Simulation summary

compound & case & functional & remark & result \\
\hline
SiCl$_3$F* dissociation to SiCl$_3$* + F* over the hexagonal MoSi$_2$(10$\bar{1}$1) surface with Si termination & - & harmonic transition-state theory on optB88-vdW//rev-vdW-DF2 & the same calculation in rev-vdW-DF2 missed its lab check on barriers & log10 of the forward rate constant in s⁻¹ at 200 °C 1.0; log10 of the forward rate constant in s⁻¹ at 300 °C 3.0; log10 of the forward rate constant in s⁻¹ at 400 °C 4.4; log₁₀(k_−1/s⁻¹), reverse step, per site with θ = 1 for each reacting adsorbate, T = 300 °C 1.1; log10 of the reaction probability per incident gas molecule at 300 °C -8.9 \\
gas-phase reaction Al(acac)Cl2 → Al(CH3C(O)CHC(CH2)O)Cl + HCl & acac: acetylacetonate & ωB97M-V//PBE0-D3(BJ) & not checked against measurements & molar enthalpy of reaction at 298 K 296.2 kJ/mol \\
clean TiN(100) & MoOF4 adsorbed, 1.16 nm² surface unit cell & rev-vdW-DF2//r2SCAN+rVV10 & not checked against measurements & E$_{ads}$ of the molecule (negative = bound) -4.16 eV \\
*SiBr$_2$Cl$_2$ → *SiBrCl$_2$ + *Br on NbSi$_2$(10$\bar{1}$2) (Si-terminated) & - & optB88-vdW//rev-vdW-DF2 & the same calculation in rev-vdW-DF2 missed its lab check & activation energy from the adsorbed reactant 0.35 eV; saddle-point energy with respect to the gaseous reactant -0.23 eV \\